[DFT-PBE] ScZnInO4 (R3m), gold at the zinc position, 1 in 4 (remark: doubtful: it includes the strain energy of another functional's geometry): substitution energy E_sub = 4.52 eV
[DFT-PBEsol] wurtzite InN (P63mc), (11-20) surface, 5.3 Å film: electron affinity (EA) = 4.87 eV; vs experiment: InN (P63mc): electron affinity 5.8 eV (approximate value)